Simulation summary

1. a-Al2O3 functionalized with OH at 7.2 groups/nm², surface Al atom (bonded to 5 O, and to O of the adsorbate; 2.0 Å below the adsorbate-free surface's top heavy atom) beside intact adsorbed Ti(OiPr)4, coverage 0.45 per nm²: HSE06 ΔSCF on r²SCAN+rVV10 geometries (remark: its lab check passed, but had no case like this; one small patch, and a learned potential made the glass; the surface is metastable, as it has a lower form; its calibration, in a metal, may not carry over; a bond of the surface opens) Al 2p3/2 core ionization energy (relative to the vacuum level of the surface with no adsorbate, calibrated using one experimental peak) 79.79 eV